{"formula": "1T-TaS2", "sg": "P-3m1", "xc": "vdW-DF-cx", "electronic DOS in a window of about ±0.2 eV centered on the Fermi energy [states/eV per atom]": 0.536, "mean carrier speed at the Fermi energy [10⁵ m/s]": 5.019}
{"formula": "orthorhombic Ir3MgY3Zn2(010) surface", "sg": "Amm2, no. 38", "case": "thickness t = 18.3 Å", "xc": "DFT-PBEsol", "electronic DOS in a window of about ±0.2 eV centered on the Fermi energy [states/eV per atom]": 0.434}
{"formula": "monoclinic AlAu3In(100) surface", "sg": "P21/m, no. 11", "case": "thickness t = 10.8 Å", "xc": "DFT (r2SCAN)", "remark": "doubtful: the cells may differ in a second way, such as a distortion that only some of them made, so their differences needn't come from the stated change", "electronic DOS in a window of about ±0.2 eV centered on the Fermi energy [states/eV per atom]": 0.267}
{"formula": "tetragonal AgInLa4(110) surface", "sg": "P4/mmm, no. 123", "case": "thickness t = 11.1 Å", "xc": "DFT (r2SCAN)", "electronic DOS in a window of about ±0.2 eV centered on the Fermi energy [states/eV per atom]": 1.148}
{"formula": "AlW", "case": "(001)-oriented slab, ~12 Å thick ({100} of the parent cubic lattice), outermost Al replaced by Pt", "xc": "DFT-PBEsol", "electronic DOS in a window of about ±0.2 eV centered on the Fermi energy [states/eV per atom]": 0.771}
{"formula": "hexagonal Al3Co2PtZr3(10-10) surface", "sg": "P-62m, no. 189", "case": "thickness t = 6.0 Å", "xc": "HSE03", "electronic DOS in a window of about ±0.2 eV centered on the Fermi energy [states/eV per atom]": 0.885}
{"formula": "BaCaZn", "case": "(100) film, about 14 Å thick (on the ordered crystal's own axes), with Mg for the outermost Ca", "xc": "DFT (r2SCAN)", "electronic DOS in a window of about ±0.2 eV centered on the Fermi energy [states/eV per atom]": 0.948}
{"formula": "monoclinic ordered InAs0.5Sb0.5(010) surface", "sg": "C2/m, no. 12", "case": "thickness t = 10.1 Å", "xc": "DFT (r2SCAN)", "electronic DOS in a window of about ±0.2 eV centered on the Fermi energy [states/eV per atom]": 0.274}
{"formula": "orthorhombic AuGa", "sg": "Pnma, no. 62", "xc": "DFT (r2SCAN)", "electronic DOS in a window of about ±0.2 eV centered on the Fermi energy [states/eV per atom]": 0.218}
{"formula": "TiAgAl2", "sg": "P4mm", "case": "(110) surface, 8.4 Å film", "xc": "DFT (LDA)", "electronic DOS in a window of about ±0.2 eV centered on the Fermi energy [states/eV per atom]": 0.662}
{"formula": "monoclinic Ba4I4Te", "sg": "C2/m, no. 12", "xc": "BLYP", "electronic DOS in a window of about ±0.2 eV centered on the Fermi energy [states/eV per atom]": 0.484}
{"formula": "monoclinic NiRhY4(001) surface", "sg": "C2/c, no. 15", "case": "thickness t = 10.1 Å", "xc": "r²SCAN+rVV10", "electronic DOS in a window of about ±0.2 eV centered on the Fermi energy [states/eV per atom]": 0.870}
{"formula": "trigonal BaPd2Sb2Zr(11-20) surface", "sg": "P-3m1, no. 164", "case": "thickness t = 9.1 Å", "xc": "DFT (LDA)", "electronic DOS in a window of about ±0.2 eV centered on the Fermi energy [states/eV per atom]": 0.433}
{"formula": "TiAl6", "sg": "C2/m", "case": "(100) surface, 4.7 Å film", "xc": "DFT (r2SCAN)", "remark": "doubtful", "electronic DOS in a window of about ±0.2 eV centered on the Fermi energy [states/eV per atom]": 0.561}
{"formula": "LaNi2Al5", "sg": "Immm", "case": "(010) surface, 10.5 Å film", "xc": "SG4", "electronic DOS in a window of about ±0.2 eV centered on the Fermi energy [states/eV per atom]": 0.436}
{"formula": "Cr", "sg": "Pm-3n", "case": "(001) surface, 6.2 Å film", "xc": "hybrid DFT (HSE06)", "electronic DOS in a window of about ±0.2 eV centered on the Fermi energy [states/eV per atom]": 0.756}
{"formula": "PdCuGa", "sg": "I4mm", "case": "(100) surface, 6.2 Å film", "xc": "DFT-PBEsol", "electronic DOS in a window of about ±0.2 eV centered on the Fermi energy [states/eV per atom]": 0.467}
{"formula": "AgCu", "sg": "P4/nmm", "case": "(100) surface, 8.5 Å film", "xc": "vdW-DF3-opt2", "electronic DOS in a window of about ±0.2 eV centered on the Fermi energy [states/eV per atom]": 0.308}
{"formula": "BaGe2Mg2", "case": "(100)-oriented slab, ~9 Å thick, outermost Mg replaced by Al", "xc": "DFT-PBEsol", "electronic DOS in a window of about ±0.2 eV centered on the Fermi energy [states/eV per atom]": 0.461}
{"formula": "CHfNbSn", "case": "(10-10)-oriented slab, ~8 Å thick, outermost Sn replaced by Ge", "xc": "DFT-PBEsol", "electronic DOS in a window of about ±0.2 eV centered on the Fermi energy [states/eV per atom]": 0.664}
{"formula": "tetragonal InMg7Sn2(100) surface", "sg": "I4/mmm, no. 139", "case": "thickness t = 4.8 Å", "xc": "MS-B86bl", "electronic DOS in a window of about ±0.2 eV centered on the Fermi energy [states/eV per atom]": 0.489}
{"formula": "IrZn2Ge", "sg": "P63/mmc", "case": "(0001) surface, 16.4 Å film", "xc": "v2-sregTM", "electronic DOS in a window of about ±0.2 eV centered on the Fermi energy [states/eV per atom]": 0.197}
{"formula": "rhombohedral Ti3W4(0001) surface", "sg": "R-3m, no. 166", "case": "thickness t = 6.3 Å", "xc": "r²SCAN+SOC", "electronic DOS in a window of about ±0.2 eV centered on the Fermi energy [states/eV per atom]": 1.306}
{"formula": "rhombohedral IPSrZr(11-20) surface", "sg": "R3m, no. 160", "case": "thickness t = 6.1 Å", "xc": "DFT (LDA)", "electronic DOS in a window of about ±0.2 eV centered on the Fermi energy [states/eV per atom]": 0.710}
{"formula": "V2GaC", "sg": "P63/mmc", "xc": "GAM", "electronic DOS in a window of about ±0.2 eV centered on the Fermi energy [states/eV per atom]": 0.570}
{"formula": "tetragonal FeIr2Rh", "sg": "I4/mmm, no. 139", "xc": "HSE03", "electronic DOS in a window of about ±0.2 eV centered on the Fermi energy [states/eV per atom]": 0.577, "spin polarization P close to the Fermi level [%]": -8.23, "highest spin magnetic moment among all atomic sites [Bohr magnetons]": 3.556}
{"formula": "cubic Au2HfZn(110) surface", "sg": "Fm-3m, no. 225", "case": "thickness t = 4.6 Å", "xc": "DFT (r2SCAN)", "remark": "doubtful", "electronic DOS in a window of about ±0.2 eV centered on the Fermi energy [states/eV per atom]": 0.595}
{"formula": "VHfNbC3", "sg": "P3m1", "case": "(11-20) surface, 6.2 Å film", "xc": "DFT (r2SCAN)", "electronic DOS in a window of about ±0.2 eV centered on the Fermi energy [states/eV per atom]": 0.387}
{"formula": "tetragonal RuTa4W(110) surface", "sg": "P4/mmm, no. 123", "case": "thickness t = 4.5 Å", "xc": "DFT-PBEsol", "electronic DOS in a window of about ±0.2 eV centered on the Fermi energy [states/eV per atom]": 1.370}
{"formula": "rhombohedral BaRh2Sb(10-10) surface", "sg": "R-3m, no. 166", "case": "thickness t = 5.2 Å", "xc": "hybrid DFT (HSE06)", "electronic DOS in a window of about ±0.2 eV centered on the Fermi energy [states/eV per atom]": 0.413}
{"formula": "Sr3Zn2Sn4", "sg": "C2/m", "case": "(010) surface, 9.3 Å film", "xc": "DFT-PBEsol", "electronic DOS in a window of about ±0.2 eV centered on the Fermi energy [states/eV per atom]": 0.452}
{"formula": "AuInSb", "sg": "P3m1", "case": "(11-20) surface, 8.1 Å film", "xc": "hybrid DFT (HSE06)", "electronic DOS in a window of about ±0.2 eV centered on the Fermi energy [states/eV per atom]": 0.419}